formula  symmetry  case  theory  result
LaMo4P12  Im-3  -  PBE  V/N 17 Å³ per atom
FeScO2(OH)2  Cc, no. 9  double counting: following, kelvin: 600  PBEsol+DMFT at 600 K, paramagnetic  DMFT gap in the paramagnetic phase 4.2 eV; maximum single-axis long-lived local moment of the paramagnetic phase from DMFT 4.7 μ_B; largest unscreened (instantaneous) local moment along one axis within DMFT 4.75 μ_B